DFT results

Formula, Space group, System, Method, Formation energy [eV]
Ca3Ga3PtSn2, "P31m, #157", "neutral antisite Sn on the Ga sublattice (SnGa), 27-atom supercell, elemental reference states", PET-OMat-S (machine-learned potential), 0.02